Calculated properties

Task: estimate the r2SCAN+rVV10 result for GaAlF4 (space group No. 123).
Answer: volume 13.2 Å³ per atom

Task: estimate the r2SCAN+rVV10 result for Na4ZnPCl3 (space group P63/mmc).
Answer: volume 21.1 Å³ per atom

Q: What does r2SCAN+rVV10 give for Nb3TeI7 (space group No. 156)?
A: The D_calc is 6.07 g cm⁻³, the energy relative to competing phases is -39 meV/atom and the cohesive energy per atom is 3.67 eV per atom.

Task: estimate the r2SCAN+rVV10 result for CaBeC (space group No. 62).
Answer: static dielectric constant ε0 21.6